First-principles data

formula  system  method  remark  quadrupole coupling C_Q of ¹⁷O [MHz]
low-density amorphous InGaZnO4 (4.75 g/cm³)  O atom (bonded to 2 Ga and 1 Zn; 2.74 Å from the defect) at an O vacancy (charge 0; the missing O was bonded to 2 Ga and 1 Zn; nearest metals Zn at 1.3 Å, Ga at 1.6 Å, Ga at 1.7 Å, Ga at 3.5 Å and In at 3.8 Å)  LAK on r²SCAN geometries  such values missed their lab check; a learned potential made the glass  4.58